1. amorphous SiO₂ surface with 4.1 OH groups per nm², band of the Si-O stretch of OH bonded to Si (mixed with the bend of OH bonded to Si; the lower in wavenumber of 2 such; one mode per cell) at the reacting site after the step O-H* + Si(nPr)Cl3 → O-Si(nPr)Cl2* + HCl, 1.5 nm² supercell: r2SCAN+rVV10 (remark: not checked against measurements; one small patch, and a learned potential made the glass; the product may have lower forms) infrared intensity per cell for polarization perpendicular to the surface 46 km/mol
2. Si(110) with adsorbed H covering the rest of the surface, band of the rock of AsH2 bonded to Ge (mixed with the wag of AsH2 bonded to Ge; one mode per cell) at the reacting site after the step AsH3(g) → AsH2* + H* (at two bonded surface atoms (bare Ge and bare Ge)), 1.3 nm² supercell: DFT (PBEsol) (remark: not checked against measurements; the product may have lower forms; rough, from few k-points) infrared intensity per cell, sum of the two in-plane polarizations 59 km/mol
3. amorphous InGaZnO4 with 6.9 OH per nm², band of the symmetric Mo-O stretch of O bonded to Ga and Mo (mixed with the Ga-O stretch of O bonded to Ga and Mo; one mode per cell) at the reacting site after the step O-H* + O-MoO2Cl* → (O)2MoO2* + HCl (earlier: MoO2Cl2 binds at O-H and loses Cl as HCl), 1.2 nm² cell: r2SCAN+rVV10 (remark: not checked against measurements; one small patch, and a learned potential made the glass; the product may have lower forms) infrared intensity per cell for polarization perpendicular to the surface 16 km/mol
4. hydroxylated α-Al₂O₃(0001) surface with 15.3 bridging OH groups per nm², band of the symmetric Mo-F stretch of F bonded to Mo (one mode per cell) at the reacting site after the step O-MoF5* + H2O → O-MoF4(OH)* + HF (earlier: MoF6 binds at O-H and loses F as HF), 1.4 nm² supercell: DFT (PBEsol) (remark: not checked against measurements; the product may have lower forms; less sure, as it couples to atoms that were held; rough, from few k-points) infrared intensity per cell, sum of the two in-plane polarizations 130 km/mol
5. bare molybdenum (110) substrate, band of the symmetric Mo-N stretch of N bonded to two C and two Mo (mixed with the motion of the slab's own bonds; one mode per cell) at the reacting site before the step NMe2* → NMe* + CH3* (earlier: NMe2 is adsorbed alone), 1.1 nm² supercell: DFT (PBEsol) (remark: not checked against measurements) infrared intensity per cell for polarization perpendicular to the surface 1.8 km/mol
6. bare m-HfO₂(1̄11), band of the symmetric C-H stretch of CH3 bonded to N (the higher in wavenumber of 2 such; 2 modes per cell) at the reacting site after the step SiMe2(NMe2)2 → SiMe2(NMe2)* + NMe2*, 1.3 nm² supercell: rev-vdW-DF2 (remark: not checked against measurements; the product may have lower forms) infrared intensity per cell for polarization perpendicular to the surface 37 km/mol
7. β-Si3N4(0001) with 6.0 NH2 and 6.0 NH per nm², band of the bend of NH bonded to two Si (one mode per cell) at the reacting site after the step N-HfCl3* + N2H4 → N-HfCl2(NHNH2)* + HCl (earlier: HfCl4 binds at N-H and loses Cl as HCl), 1.5 nm² cell: DFT (PBEsol) (remark: not checked against measurements; the product may have lower forms; rough, from few k-points) infrared intensity per cell, sum of the two in-plane polarizations 160 km/mol